Computed values

When WMoS$_3$Se (space group Cm) (biaxially strained by -1% in the (100) plane) is calculated with PBE+D3(BJ), the unit-cell edge length a is 25.20 Å, the b is 3.151 Å, the cell parameter along the c axis is 5.458 Å, the crystallographic density D$_x$ is 7.142 g cm⁻³, the avg. NN distance r$_{NN}$ is 2.417 Å and the minimum first-shell distance around W is 2.389 Å.
We ran DFT-PBEsol on β-MoGe$_2$ (space group I4/mmm) (biaxially strained by +1% in the (001) plane) and found that its unit-cell edge length a is 3.330 Å, its cell parameter along the c axis is 8.152 Å, its crystallographic density D$_x$ is 8.864 g cm⁻³, its avg. NN distance r$_{NN}$ is 2.664 Å, its minimum first-shell distance around Ge is 2.646 Å and its first-shell Ge bond distance (max.) is 2.754 Å. Measurements on unstrained MoGe2 (β, I4/mmm) find a = 3.313, c = 8.195 Å (X-ray diffraction). Measurements on unstrained MoGe2 (β, MoSi2 type, I4/mmm) find a density of 8.91 g/cm³ (calculated from X-ray cell).
We ran DFT-PBE on Ga2AlNSb2 (space group I-4m2) (+2% biaxial strain in the (110) plane) and found that its unit-cell edge length a is 3.971 Å, its cell parameter along the c axis is 17.73 Å, its crystallographic density D$_x$ is 5.041 g cm⁻³, its avg. NN distance r$_{NN}$ is 2.406 Å, its minimum first-shell distance around Sb is 2.630 Å and its first-shell Sb bond distance (max.) is 2.682 Å.
When ScInN2 (space group I41/amd) (at 15 GPa) is calculated with DFT-PBEsol, the unit-cell edge length a is 4.475 Å, the cell parameter along the c axis is 8.892 Å, the crystallographic density D$_x$ is 7.003 g cm⁻³, the avg. NN distance r$_{NN}$ is 2.181 Å, the minimum first-shell distance around N is 2.162 Å and the first-shell N bond distance (max.) is 2.284 Å.